DFT results

| formula | space group | method | atomic volume [Å³ per atom] |
|---|---|---|---|
| AgRh2Ir3Sb4Te8 | P-3 | r²SCAN+rVV10 | 23.0 |
| SiSeS | Pna21 | HSE06+D3 | 24.9 |